First-principles data

A Be$_{\mathrm{In}}$ center in cubic indium(III) oxide (C1-symmetric defect with net charge -1) was studied in PBEsol at r2SCAN's lattice, where its mean distance from Be to 3 O neighbours (for the defect's Be) equals 1.633 Å.